Formula	System	Method	Remark	Result
a-Ba0.9La0.1O1.05/GaN	-	r2SCAN with hybrid band edges	a learned potential made the glass; this method failed a lab check: barrier for electrons	electron barrier 0.854 eV
film of CuPd(110) on ZrSiO4(100)	-	r2SCAN+rVV10	this method failed a lab check: a work of adhesion's change between two substrates	work of separation 1.01 J/m²; work of adhesion (at most twice the metal's surface energy) 1.01 J/m²; contact angle 119 degrees
Fm-3m BaF2(111) on I41/amd Mo2N(100)	-	r2SCAN+rVV10	an idealized interface; this method failed its lab check	inverse interface capacitance with relaxed ions 0.1 m²/F; added equivalent oxide thickness with relaxed ions 0.0 Å
RuY on amorphous Al2O3	-	r²SCAN	a learned potential made the glass; this method failed a lab check: effective work function on HfO₂	effective work function 3.297 eV
La in place of Ti at the interface of TiSi(111) on Si(001)	0.56×10¹⁴ per cm²	r²SCAN	an idealized interface; this method failed its lab check	segregation energy (from the interior of TiSi) -2.91 eV; shift of the electron barrier (doped less clean) -0.01 eV
a-Ta0.6Al0.4O2.1/InGaAs2	-	r²SCAN	a learned potential made the glass; this method failed its lab check	insulator density 5.587 g/cm³; insulator's optical permittivity 3.299
YAg/β-Ga2O3(100) interface	-	r²SCAN	-	interface energy -5.35 J/m²
BaTiO3(110) (P4mm) on a Rb2Se(110) (Fm-3m) substrate	-	r2SCAN+rVV10 with HSE06 band edges	-	valence offset (film less substrate) -1.75 eV; conduction offset (film less substrate) -1.09 eV